Calculations on RuCoCuAl [F-43m] with MACE-MPA-0 (machine-learned potential) yield a volume of 13 Å³/atom.

Calculations on orthorhombic Pd3Cd4 [Immm, #71] with r2SCAN meta-GGA yield a volume of 18 Å³/atom.

Calculations on Fe3Pt5Co2 [P2/m] with BEEF-vdW yield a volume of 14 Å³/atom.

Calculations on tetragonal CsKSr2Bi2 [P4mm, #99] with DFT (PBEsol) yield a volume of 47 Å³/atom.